Simulation summary

[PBEsol ΔSCF on r²SCAN+rVV10 geometries] amorphous Al2O3 bearing 7.2 fluorine atoms per square nanometer, surface Al atom (bonded to F and 4 O, and to Cl of the adsorbate; 1.8 Å below the adsorbate-free surface's top heavy atom) beside intact adsorbed SiH2Cl2, at a coverage of 0.90/nm² (remark: its lab check passed, but had no case like this; one small patch, and a learned potential made the glass; the surface is metastable, as it has a lower form; its calibration, in a metal, may not carry over): Al 2p3/2 core-level binding energy (CLBE, from the surface's pre-adsorption vacuum level, aligned to one measured peak) = 81.56 eV
[r²SCAN ΔSCF on r²SCAN+rVV10 geometries] clean NiAl(110), surface Al atom (bonded to 6 Ni and 2 Al, and to N of the adsorbate; 0.6 Å above the adsorbate-free surface's top heavy atom) beside intact adsorbed HfCp(NMe2)3, at a coverage of 1.08/nm² (remark: its lab check passed, but had no case like this; its calibration, in a metal, may not carry over): aluminum 2p3/2 electron binding energy below the Fermi level after calibration against a single experimental peak = 72.72 eV